Simulation summary

| compound | symmetry | system | theory | remark | result |
|---|---|---|---|---|---|
| gaseous Ti(CF3)Cl3 | - | name: trichloro(trifluoromethyl)titanium | ωB97X-D3(BJ) | - | Hirshfeld partial charge on titanium 0.43 e; Hirshfeld charge of the trifluoromethyl group -0.14 e; q_Hirshfeld per Cl atom -0.10 e |
| zinc-blende SiGe | F-43m | interstitial H next to interstitial O, an ordered alloy, charge -1, atom: Ge with 1 O at 1.83 Å and 3 Si at 2.36 to 2.37 Å, 1.8 Å from the defect | r2SCAN ΔSCF | such values missed their lab check; one k-point can split like atoms by about 0.3 eV | initial-state Ge 2p binding-energy shift with respect to the pristine crystal -0.25 eV; screening contribution to the Ge 2p binding-energy shift with respect to the pristine crystal 0.15 eV |
| bare Ir(111) | - | etch step ClF3(g) → Cl (on 3 Ir) + 3 F (each on 1 Ir) (ClF3 breaking its Cl-F bond), 1.02 nm² cell | r2SCAN+rVV10 | not checked against measurements; no saddle was found | forward activation energy, relative to the initial state (IS) 0.00 eV |
| SiHMe3 adsorbed on bare AlN(10-10) | - | coverage 1.08 per nm², reacted: split into SiC2H7 (on Al and N) and CH3 (on Al), 1 Si-C bond opened | HSE06-D3//r2SCAN+rVV10 | not checked against measurements; other products may be lower | E_ads for reactive adsorption from the gas phase (negative if exothermic) -3.08 eV |
| reaction of Si(NH₂)(OH)₂-NHSiH₃ (SiN cluster model) with liquid water to break the Si-N bond | - | model with 3 extra explicit waters, reacting associatively in pure water | r2SCAN-D4/SMD//B3LYP-D4 | this method missed its lab check; the change with temperature is unreliable; ωB97M-V's Si-N barriers are far below those from measured etch rates | per-bond log10 TST rate (rate in s⁻¹) in water alone at T = 80 °C 6.5; per-bond log10 TST rate (rate in s⁻¹) in water alone at T = 160 °C 6.2 |
| ZrSiO₄ | I4₁/amd, no. 141 | Zr monovacancy (V_Zr), charge -3, spin 1/2, about Cs symmetry, nucleus: O with 1 Si at 1.69 Å and 1 Zr at 2.37 Å, with the most spin | HSE | this charge is never the stable one; the state is in doubt | l = 1 component of the spin population in the atom's PAW sphere 0.698 electrons |
| oxygen vacancy near the a-HfO₂/a-InGa₃Zn₂O₈ interface | - | a-HfO₂ side, 0.1 Å from interface 2, local coordination 2 Hf + 1 In + 1 Zn | HSE | one site in one model; a metastable level; not converged with the cell's size; this method missed its lab check; includes rebonding | vertical charge transition level above the VBM of amorphous InGa₃Zn₂O₈ (charge 0 → +1) 1.38 eV; Franck-Condon relaxation energy in charge state +1 after the vertical transition from 0 1.20 eV; total mass-weighted displacement, +1/0 7.8 amu^½ Å |
| ZrO₂ | Pca2₁, no. 29 | Mn interstitial defect (Mnᵢ) | r²SCAN | - | nearest-neighbor Mn-O distance (charge state +4) 1.84 Å; nearest-neighbor Mn-O distance (charge state +1) 1.91 Å; nearest-neighbor Mn-O distance (charge state -1) 1.97 Å; nearest-neighbor Mn-O distance (charge state -2) 1.94 Å; nearest-neighbor Mn-O distance (charge state -3) 1.93 Å |